{"compound": "actinium germanide AcGe3", "space_group": "P63/mmc, #194", "method": "DFT (r2SCAN)", "compression modulus [GPa]": 66}
{"compound": "Ag3ZnIn intermetallic", "space_group": "P21/m, #11", "method": "DFT (r2SCAN)", "compression modulus [GPa]": 91}
{"compound": "Sb3Te2S", "space_group": "P-3m1, #164", "method": "vdW-DF-cx", "formation energy per atom [eV per atom]": -0.15}
{"compound": "lanthanum hafnium oxide La2HfO5", "space_group": "Pnma, #62", "method": "Boltzmann equation in r2SCAN", "relative coherence contribution to the lattice thermal conductivity at 300 K (BTE, r2SCAN) [%]": 7.83, "κL anisotropy (max/min) at 300 K from the r²SCAN phonon BTE": 2.32, "lattice thermal conductivity along the least conductive direction at 300 K (BTE, r2SCAN) [W m-1 K-1]": 3.74, "mean relative phonon linewidth at 300 K (BTE, r2SCAN) [%]": 2.36, "orientationally averaged κ_lat at 300 K from r2SCAN [W m-1 K-1]": 5.4}
{"compound": "yttrium carbide Y3C2", "space_group": "P-3m1, #164", "method": "optB86b-vdW", "formation energy per atom [eV per atom]": -0.38}
{"compound": "nickel silicide Ni2Si", "space_group": "I4/mmm, #139", "method": "DFT (r2SCAN)", "net magnetic moment μ [μB per atom]": 0.00}
{"compound": "ordered Ga0.2Al0.8Sb", "space_group": "Imm2, #44", "system": "temperature: 300", "method": "hybrid DFT (HSE06)", "lattice contribution to the thermal conductivity at 300 K, maximum over all directions (Boltzmann transport, HSE06) [W m-1 K-1]": 44.26, "mean lattice contribution to the thermal conductivity at 300 K with all elements monoisotopic (Boltzmann equation, HSE06) [W m-1 K-1]": 39.55, "four-phonon scattering fraction for heat-carrying phonons at 300 K (BTE, HSE06) [%]": 16.1, "phonon mean free path at which the normalized cumulative κL reaches 0.5 (BTE with HSE06, T = 300 K) [nm]": 785.3, "lattice thermal conductivity along the a axis at 300 K from the Boltzmann transport equation with HSE06 [W m-1 K-1]": 44.26, "HSE06 phonon thermal conductivity in the b direction at 300 K from Boltzmann transport theory [W m-1 K-1]": 33.51}
{"compound": "Dy2CuS", "space_group": "Cmcm", "method": "phonons alone in r2SCAN, at 300 K", "electron λ_mfp (300 K, r2SCAN, any SOC correction applied) [nm]": 5.9, "intrinsic (phonon-limited) resistivity ρ at 300 K [μΩ-cm]": 36.46}